We ran r²SCAN+rVV10 on TiGeTe (P4/nmm, No. 129) and found that its Fermi-level DOS projected onto Ti 3d orbitals (per eV per Ti atom) is 0.52, its Fermi-level DOS projected onto Ge 4s orbitals (per eV per Ge atom) is 0.019, its Fermi-level DOS projected onto Ge 4p orbitals (per eV per Ge atom) is 0.099, its Fermi-level DOS projected onto Te 5s orbitals (per eV per Te atom) is 0.006 and its Fermi-level DOS projected onto Te 5p orbitals (per eV per Te atom) is 0.085. We ran r2SCAN on La6Ir3As (P2_1/m, No. 11) and found that its Fermi-level DOS projected onto La 5d orbitals (per eV per La atom) is 0.61, its Fermi-level DOS projected onto La 4f orbitals (per eV per La atom) is 0.058, its Fermi-level DOS projected onto Ir 5d orbitals (per eV per Ir atom) is 0.10, its Fermi-level DOS projected onto As 4s orbitals (per eV per As atom) is 0.010 and its Fermi-level DOS projected onto As 4p orbitals (per eV per As atom) is 0.16. We ran r2SCAN on PdGa3Sn (P2_1/m, No. 11) and found that its Fermi-level DOS projected onto Pd 4d orbitals (per eV per Pd atom) is 0.18, its Fermi-level DOS projected onto Ga 4s orbitals (per eV per Ga atom) is 0.099, its Fermi-level DOS projected onto Ga 4p orbitals (per eV per Ga atom) is 0.19, its Fermi-level DOS projected onto Sn 5s orbitals (per eV per Sn atom) is 0.099 and its Fermi-level DOS projected onto Sn 5p orbitals (per eV per Sn atom) is 0.32. We ran r2SCAN on Zr5Ru (P4/mmm, No. 123) and found that its Fermi-level DOS projected onto Zr 4d orbitals (per eV per Zr atom) is 0.87 and its Fermi-level DOS projected onto Ru 4d orbitals (per eV per Ru atom) is 0.41. When La2Rh2H5 (Imma, No. 74) is calculated with r2SCAN, the Fermi-level DOS projected onto La 5d orbitals (per eV per La atom) is 0.71, the Fermi-level DOS projected onto La 4f orbitals (per eV per La atom) is 0.074, the Fermi-level DOS projected onto Rh 4d orbitals (per eV per Rh atom) is 0.51 and the Fermi-level DOS projected onto H 1s orbitals (per eV per H atom) is 0.046. When RuRhPd (P4/nmm, No. 129) is calculated with r2SCAN, the Fermi-level DOS projected onto Ru 4d orbitals (per eV per Ru atom) is 0.90, the Fermi-level DOS projected onto Rh 4d orbitals (per eV per Rh atom) is 1.39 and the Fermi-level DOS projected onto Pd 4d orbitals (per eV per Pd atom) is 0.95. We ran r2SCAN on La2YAl3 (Cmmm, No. 65) and found that its Fermi-level DOS projected onto La 5d orbitals (per eV per La atom) is 0.37, its Fermi-level DOS projected onto La 4f orbitals (per eV per La atom) is 0.073, its Fermi-level DOS projected onto Y 4d orbitals (per eV per Y atom) is 0.33 and its Fermi-level DOS projected onto Al 3p orbitals (per eV per Al atom) is 0.17. We ran r2SCAN on CrMnRuSb (F-43m, No. 216) and found that its Fermi-level DOS projected onto Cr 3d orbitals (per eV per Cr atom) is 1.15, its Fermi-level DOS projected onto Mn 3d orbitals (per eV per Mn atom) is 0.24, its Fermi-level DOS projected onto Ru 4d orbitals (per eV per Ru atom) is 0.89, its Fermi-level DOS projected onto Sb 5s orbitals (per eV per Sb atom) is 0.025 and its Fermi-level DOS projected onto Sb 5p orbitals (per eV per Sb atom) is 0.20. We ran r²SCAN+rVV10 on P2H4I3 (C2/c, No. 15) and found that its Fermi-level DOS projected onto P 3p orbitals (per eV per P atom) is 0.045, its Fermi-level DOS projected onto H 1s orbitals (per eV per H atom) is 0.00 and its Fermi-level DOS projected onto I 5p orbitals (per eV per I atom) is 0.059. When Zn5Al (Amm2, No. 38) is calculated with r2SCAN, the Fermi-level DOS projected onto Zn 3d orbitals (per eV per Zn atom) is 0.009 and the Fermi-level DOS projected onto Al 3p orbitals (per eV per Al atom) is 0.24. We ran r2SCAN on BaCu2In (P6_3/mmc, No. 194) and found that its Fermi-level DOS projected onto Ba 5d orbitals (per eV per Ba atom) is 0.71, its Fermi-level DOS projected onto Cu 3d orbitals (per eV per Cu atom) is 0.13, its Fermi-level DOS projected onto In 5s orbitals (per eV per In atom) is 0.036 and its Fermi-level DOS projected onto In 5p orbitals (per eV per In atom) is 0.92. When Ti2VAl (Fm-3m, No. 225) is calculated with r2SCAN, the Fermi-level DOS projected onto Ti 3d orbitals (per eV per Ti atom) is 0.57, the Fermi-level DOS projected onto V 3d orbitals (per eV per V atom) is 0.65 and the Fermi-level DOS projected onto Al 3p orbitals (per eV per Al atom) is 0.082.